## tetragonal CuCo$_{2}$GaTe$_{4}$ (space group I$\bar{4}$2m, #121)
rSCAN results
remark: not the ground state; doubtful
density of electronic states g(E) within roughly 0.2 eV on either side of the Fermi level: 0.799 states/eV per atom